Crystal & Case & Method & Remark & Smallest-magnitude principal value of the ²⁹Si hyperfine tensor [MHz] & Intermediate-magnitude principal value of the ²⁹Si hyperfine tensor [MHz] & ²⁹Si principal hyperfine coupling constant of largest magnitude [MHz] \\
\hline
silicon & substitutional Au impurity complexed with a substitutional Al impurity, charge -1, spin 1/2, about Cs symmetry, nucleus: Si with 4 Si at 2.35 to 2.37 Å, 2.36 Å from the atom with the most spin, mean of 2 alike & DFT-HSE06 & the isotropic part lacks core polarization & -10.3 & -11.5 & -22.6 \\